First-principles data

Formula; Symmetry; System; Functional; Remark; Result
baddeleyite-type hafnium oxide; -; C–N defect pair (C_{O}–N_{O}); DFT-r2SCAN; "the host may rearrange around C_O–N_O(+5); a level of C_O–N_O may be missing"; (+5/+3) level relative to the valence band maximum 1.23 eV
HgMg2Se3; Cc; Mg on the Hg site (Mg_{Hg}), Δμ at the growth limit of lowest defect ΔHf; r2SCAN+rVV10 with HSE06 band edges; -; ΔHf (EF = E_VBM + Eg/2) -0.05 eV
Sc2SeS2; Immm; neutral S monovacancy (V_{S}), sulfur-rich environment; DFT-r2SCAN; -; formation energy without structural relaxation 4.42 eV
ZnSi0.25Ge0.75P2; I-42d; random alloy; DFT-r2SCAN; -; "mixing energy 1.0 meV per atom; alloy interaction parameter 0.021 eV per shared site; ρ 3.99 g/cm^3; volume in excess of the Vegard's law prediction 0.0 %"